DFT results

At the HSE06 level, trigonal Al3Cu2Ru (space group P-3m1, no. 164) shows a volume per atom of 13.1 A^3/atom.
At the PBEsol level, cubic HfNbV4 (space group F-43m, no. 216) shows a volume per atom of 15.2 A^3/atom.